DFT results

Q: What does r²SCAN+rVV10 give for the reaction SiH2* → SiH* + H* (further dissociation; following SiH4 → SiH3* + H* and then SiH3* → SiH2* + H*; the grafted Si is bonded to three Co of the surface) on bare Co(0001) surface (0.84 nm² supercell)?
A: The d(Si–H) at the TS (bond cleaved) is 2.00 angstrom and the lower bound on ν_imag at the transition state is 515 1/cm.